Computed values

Within DFT-PBE, SnWO5 [Pmc21] (+1% biaxial strain in the (100) plane) is found to have a calculated energy band gap of 2.10 eV.
Within DFT (LDA), wurtzite AlSb [P63mc] is found to have a calculated energy band gap of 0.92 eV. Experimentally, AlSb (F-43m) has a band gap of 1.6 eV (300 K).
Within DFT-r2SCAN, ε-iron monosilicide is found to have a calculated energy band gap of 0.32 eV. In experiments on it, the band gap is 0.06 eV (ε, B20).
InNbC2 [P63mc] (-3% biaxial strain in the (0001) plane) was studied in HSE06@PBE, where its calculated energy band gap equals 1.17 eV.
AlGaPAs [Pmc21] (+2.4% shear strain between [001] and [010]) was studied in HSE06@PBE, where its calculated energy band gap equals 1.79 eV.
Within DFT-PBEsol, ReMoO6 [P4212] is found to have a calculated energy band gap of 0.00 eV.
Within DFT-PBE, VCoSi [F-43m] (-1% biaxial strain in the (001) plane) is found to have a calculated energy band gap of 0.52 eV.
Within revPBE, NbWAsP3 [Cm] (+2.4% biaxial strain in the (001) plane) is found to have a calculated energy band gap of 0.00 eV.
AlB3N4 [Imm2] (at 4 GPa) was studied in HSE06@PBE, where its calculated energy band gap equals 3.42 eV.
Within DFT-HSE06, iron(III) tantalate [F222] is found to have a calculated energy band gap of 3.45 eV.
Within DFT-PBEsol, TiZrCu [I4mm] (on the lattice of HfZrCu) is found to have a calculated energy band gap of 0.00 eV.
CdPbO2 [P4mm] was studied in LDA (VWN), where its calculated energy band gap equals 1.39 eV.